Simulation summary

- W7Mo (space group Pm-3), Pb substituting for Mo, 25% Pb: PBEsol a-axis length 5.049 Å, ⟨d⟩ from the doped site to its 12 NNs 2.891 Å, lattice volume change on a per-atom basis 1.070 %
- ZnGeHfSnO$_6$ (space group R3, no. 146): PBE (remark: doubtful: it includes the strain energy of another functional's geometry) formation enthalpy -1.87 eV per atom